Computed values

r2SCAN+rVV10 gives RhAsTe in P2₁3, cubic a calculated lowest direct bandgap of 1.07 eV. HSEsol gives Zn₃PI₂Br in Pm, monoclinic a calculated lowest direct bandgap of 2.61 eV, a calculated band gap with SOC of 2.53 eV, a ρ of 4.77 g/cc and an energy relative to competing phases of 10 meV/atom. r2SCAN+U predicts that LiFeF₄ in Immm, orthorhombic has a calculated lowest direct bandgap of 3.46 eV. HSE06 gives Rb2Pt3Se4 in Fddd a calculated lowest direct bandgap of 2.25 eV.